With r²SCAN, we obtain for B3GaN3P (R3m) an electron band mass of 0.45 m₀.

With r²SCAN, we obtain for BaHfN2 (I-42d) (remark: doubtful) an electron band mass of 0.84 m₀.

With r²SCAN, we obtain for F4FrK3 (Cmmm) an electron band mass of 0.46 m₀.

Calculations on HfNb2O7 (Pa-3) with GGA-PBEsol yield an electron band mass of 0.75 m₀.

With r²SCAN, we obtain for ordered Zn0.2Cd0.8Se (I-4) an electron band mass of 0.10 m₀.

With DFT-LDA, we obtain for CdP3SbSn2Zn (P1) (remark: doubtful: the gap is so narrow that the bands may be inverted) an electron band mass of 0.04 m₀.

Calculations on In2PbI6 (R3) with GGA-PBEsol yield an electron band mass of 0.86 m₀.

Calculations on H6HgRuSr (R3m) with AM05 (remark: doubtful) yield an electron band mass of 0.91 m₀.